First-principles data

| crystal | space group | system | method | remark | result |
|---|---|---|---|---|---|
| Ta2Co2Al | P4/mbm, No. 127 | - | PBEsol+DMFT | - | largest lasting moment of a d shell in the paramagnet 0.135 μB; largest instantaneous moment of a d shell 1.424 μB; mass enhancement of the quasiparticles 1.203 |
| Fe3Se | Cmcm, No. 63 | - | PBEsol+DMFT | - | largest lasting moment of a d shell in the paramagnet 2.548 μB; largest instantaneous moment of a d shell 2.764 μB |
| PdSe2 | Pa-3 | at 4 GPa | PBEsol+DMFT | - | largest lasting moment of a d shell in the paramagnet 0.087 μB; largest instantaneous moment of a d shell 0.891 μB; mass enhancement of the quasiparticles 1.093 |
| Ti3NbZn8 | P3m1, No. 156 | - | PBEsol+DMFT | - | largest lasting moment of a d shell in the paramagnet 0.841 μB; largest instantaneous moment of a d shell 1.884 μB; mass enhancement of the quasiparticles 1.536 |
| Ti5Co4Al | P4/mmm, No. 123 | (110) plane strained biaxially by -1% | PBEsol+DMFT | - | largest lasting moment of a d shell in the paramagnet 0.401 μB; largest instantaneous moment of a d shell 1.657 μB; mass enhancement of the quasiparticles 1.492 |
| Ba3NbFe2S9 | P-3m1, No. 164 | pressure: 2 GPa | PBEsol+DMFT | - | largest lasting moment of a d shell in the paramagnet 2.757 μB; largest instantaneous moment of a d shell 2.971 μB |
| tetragonal SrRuO3 | I4/mcm, No. 140 | pressure: 4.5 GPa | PBEsol+DMFT | - | largest lasting moment of a d shell in the paramagnet 1.155 μB; largest instantaneous moment of a d shell 1.825 μB; mass enhancement of the quasiparticles 2.502 |
| Mn2Cu9Sb | P4/mmm, No. 123 | pressure: 4.5 GPa | PBEsol+DMFT | - | largest lasting moment of a d shell in the paramagnet 3.548 μB; largest instantaneous moment of a d shell 3.671 μB |
| WCo3 | Pm-3n, No. 223 | - | PBEsol+DMFT | - | largest lasting moment of a d shell in the paramagnet 0.545 μB; largest instantaneous moment of a d shell 1.508 μB; mass enhancement of the quasiparticles 2.008 |
| Cu3Fe2Co | Pm, No. 6 | - | PBEsol+DMFT | - | largest lasting moment of a d shell in the paramagnet 2.107 μB; largest instantaneous moment of a d shell 2.497 μB |
| Co8Rh3 | C2/m, No. 12 | - | PBEsol+DMFT | - | largest lasting moment of a d shell in the paramagnet 0.739 μB; largest instantaneous moment of a d shell 1.641 μB; mass enhancement of the quasiparticles 2.036 |
| NiCo6Pt | P-6m2, No. 187 | - | PBEsol+DMFT | - | largest lasting moment of a d shell in the paramagnet 0.879 μB; largest instantaneous moment of a d shell 1.650 μB; mass enhancement of the quasiparticles 2.293 |
| MnWP2 | P6_3/mmc, No. 194 | - | PBEsol+DMFT | - | largest lasting moment of a d shell in the paramagnet 1.338 μB; largest instantaneous moment of a d shell 2.252 μB; mass enhancement of the quasiparticles 3.059 |
| CoV | Pm-3m, No. 221 | [110] axis strained by +1%, remaining dimensions unchanged | PBEsol+DMFT | - | largest lasting moment of a d shell in the paramagnet 0.755 μB; largest instantaneous moment of a d shell 1.962 μB; mass enhancement of the quasiparticles 2.073 |
| Ag2CuInS4 | Aem2 | - | PBEsol+DMFT | - | largest lasting moment of a d shell in the paramagnet 0.028 μB; largest instantaneous moment of a d shell 0.436 μB; mass enhancement of the quasiparticles 1.006 |
| Fe5Ga4Si | P4/mmm, No. 123 | - | PBEsol+DMFT | - | largest lasting moment of a d shell in the paramagnet 0.713 μB; largest instantaneous moment of a d shell 1.812 μB; mass enhancement of the quasiparticles 1.709 |
| MoFe2Pt3 | P4/mmm | -1.6% biaxial strain in the (001) plane | PBEsol+DMFT | - | largest lasting moment of a d shell in the paramagnet 2.473 μB; largest instantaneous moment of a d shell 2.738 μB |
| Mn3N2 | I4/mmm | +1% biaxial strain in the (001) plane | PBEsol+DMFT | not the ground state | largest lasting moment of a d shell in the paramagnet 3.706 μB; largest instantaneous moment of a d shell 3.880 μB |
| FeBiO4 | I41md | - | PBEsol+DMFT | - | largest lasting moment of a d shell in the paramagnet 3.665 μB; largest instantaneous moment of a d shell 3.820 μB |
| PtNi7 | P-6m2, No. 187 | cell parameters taken from CoNi7 | PBEsol+DMFT | - | largest lasting moment of a d shell in the paramagnet 0.376 μB; largest instantaneous moment of a d shell 1.040 μB; mass enhancement of the quasiparticles 2.045 |
| Cu2PbS2Te | Imm2, No. 44 | pressure: 1.5 GPa | PBEsol+DMFT | - | largest lasting moment of a d shell in the paramagnet 0.020 μB; largest instantaneous moment of a d shell 0.439 μB; mass enhancement of the quasiparticles 1.009 |
| ZrCr2AlC2 | P6_3/mmc, No. 194 | - | PBEsol+DMFT | - | largest lasting moment of a d shell in the paramagnet 1.128 μB; largest instantaneous moment of a d shell 2.218 μB; mass enhancement of the quasiparticles 2.287 |
| cubic perovskite BaNbO3 | Pm-3m, No. 221 | +2% (110) biaxial strain, out-of-plane dimension fixed | PBEsol+DMFT | - | largest lasting moment of a d shell in the paramagnet 0.235 μB; largest instantaneous moment of a d shell 1.495 μB; mass enhancement of the quasiparticles 1.277 |
| Pd2Pt2Ni3 | Cmmm, No. 65 | cell parameters taken from Co2Pt2Ni3 | PBEsol+DMFT | - | largest lasting moment of a d shell in the paramagnet 0.397 μB; largest instantaneous moment of a d shell 1.063 μB; mass enhancement of the quasiparticles 1.760 |